r2SCAN meta-GGA run on tetragonal LaY2In9 in P4/mmm finished: N(E) within ~0.4 eV of EF = 0.421 states/eV per atom
AM05 run on tetragonal Ca2Mg3Y in P4/mmm, In_Mg defect (14-fold site), 1 in every 12 substituted finished: N(E) within ~0.4 eV of EF = 0.879 states/eV per atom
HSE06 hybrid DFT run on L12 Fe3Ga in Pm-3m, Hg substituting for Ga, 25% Hg (remark: doubtful: the run may have ended in a false, metastable or unconverged electronic or spin state) finished: N(E) within ~0.4 eV of EF = 0.545 states/eV per atom, near-EF spin polarization = -61.93 %
GGA-PBEsol run on VWGeSi3 in P4mm, Sb substituting for Ge, 1 in 4 finished: N(E) within ~0.4 eV of EF = 0.308 states/eV per atom
HSE06 hybrid DFT run on PtGe2 in P-1, neutral Pt-on-Ge antisite (site 1 of 2), 36-atom cell finished: N(E) within ~0.4 eV of EF = 0.325 states/eV per atom
r2SCAN meta-GGA run on tetragonal Ti5MoSi4 in P4/m finished: N(E) within ~0.4 eV of EF = 0.518 states/eV per atom
HSE06 hybrid DFT run on LaHfAu2Ga2 in Amm2, neutral Ga vacancy, 24-atom cell (remark: doubtful: the average over energy may be far from the value at the Fermi level itself, and can even change the other way) finished: N(E) within ~0.4 eV of EF = 0.493 states/eV per atom
r2SCAN+SOC run on tetragonal ZnGa8Al2 in P4/mmm, V_Al (q = 0) defect, supercell of 33 atoms finished: N(E) within ~0.4 eV of EF = 0.363 states/eV per atom
r2SCAN-L run on Ti3ZnN in Cmcm, Cu substituting for Zn, 25% Cu finished: N(E) within ~0.4 eV of EF = 0.722 states/eV per atom
DFT-LDA run on orthorhombic FeNi5B6 in Amm2 finished: N(E) within ~0.4 eV of EF = 0.384 states/eV per atom, near-EF spin polarization = -10.28 %, largest atomic spin magnetic moment = 0.932 Bohr magnetons
r2SCAN meta-GGA run on orthorhombic YRhGe in Pnma finished: N(E) within ~0.4 eV of EF = 0.478 states/eV per atom
AM05 run on Ti5MoBi2 in I4/mmm finished: N(E) within ~0.4 eV of EF = 0.932 states/eV per atom
r2SCAN+SOC run on tetragonal RuCu3Zn4 in P4/mmm, Al_Zn defect, 1 in every 16 substituted finished: N(E) within ~0.4 eV of EF = 0.358 states/eV per atom
r2SCAN meta-GGA run on tetragonal Sr4MnSnO8 in P4/mmm, P_O defect (next to 1 Sn), 1 in every 16 substituted (remark: not the ground state; doubtful) finished: N(E) within ~0.4 eV of EF = 0.151 states/eV per atom, near-EF spin polarization = 55.55 %
rVV10 run on tetragonal VCr3 in P4/mmm, Vac_Cr (q = 0) defect (next to 8 Cr), supercell of 32 atoms finished: N(E) within ~0.4 eV of EF = 0.827 states/eV per atom
LAK run on cubic Ta6PtSn in Pm-3, Sn_Pt (q = 0) defect, supercell of 32 atoms finished: N(E) within ~0.4 eV of EF = 0.894 states/eV per atom